| formula | space group | system | functional | E_form [eV] |
|---|---|---|---|---|
| V7Ni | Im-3m, #229 | neutral missing Ni atom (Va_Ni), Ni-rich limit, 32-atom supercell | DFT-PBEsol | 2.86 |
| Cu8In3Sn | P3m1, #156 | neutral missing Cu atom (v_Cu) (site 3 of 4), vs. pure elements, 36 atoms/cell | DFT-PBEsol | 0.77 |